We ran r2SCAN meta-GGA on CaLa4O15Ti4(01-16) (space group P-3c1) (remark: perhaps lowered by a distortion) and found that its surface energy is 1.1 J/m². We ran r2SCAN+rVV10 on rock salt lead telluride(100) (space group Fm-3m) and found that its surface energy is 0.3 J/m². We ran r2SCAN+rVV10 on the (311) surface of rock-salt CsCl (space group Fm-3m) and found that its surface energy is 0.3 J/m². We ran r2SCAN meta-GGA on the (0001) surface of NaLa5Ti5O18 (space group R3) and found that its surface energy is 0.9 J/m².